With PBEsol (partly with r2SCAN force constants) + T-matrix and Boltzmann transport, we obtain for interstitial As in alpha-Al2O3 (space group R-3c) (charge +3, no free-carrier scattering, averaged over directions) (remark: the same calculation in r2SCAN missed its lab check on dopants that give free carriers; the defect's scattering is probably a little low) a lattice thermal conductivity κ_L (300 K, 1e17 defects/cm³) of 36.4 W m-1 K-1, a phonon heat conductivity for 1 × 10¹⁸ defects per cubic centimetre at 300 K of 36.2 W m-1 K-1, a 300 K lattice thermal conductivity at a defect density of 1E19 cm-3 of 34.0 W m-1 K-1, a κ_ph (T = 300 K, N_def = 1 × 10²⁰ cm⁻³) of 23.9 W m-1 K-1 and a lattice thermal conductivity (LTC) with 1 × 10^21 defects/cm^3 at T = 300 K of 11.5 W m-1 K-1.
Calculations on substitutional Sr on the Ga site in GaAs (1E20 defects/cm3 of charge -1, Sr relaxes away from the ideal site, phonon scattering by carriers not included) with r2SCAN + T-matrix and Boltzmann transport (remark: this method missed its lab check on dopants that give free carriers; the defect's scattering is probably a little low; rough, as an atom is too loosely held to be harmonic) yield a lattice thermal conductivity κ_L at 300 K for a boundary mean free path of 20 nm of 5.04 W m-1 K-1, a lattice thermal conductivity κ_L at 300 K for a boundary mean free path of 100 nm of 8.72 W m-1 K-1 and a lattice thermal conductivity κ_L at 300 K for a boundary mean free path of 1000 nm of 12.2 W m-1 K-1.